Computed values

crystal & space group & method & remark & mixing energy relative to CsBiO3 and KBiO3 in the Pm-3m structure [meV atom⁻¹] \\
\hline
CsKBi2O6 (cesium potassium bismuth oxide) & #225 & PBEsol & doubtful: the cell and its end members may not have kept one structure & 8.322 \\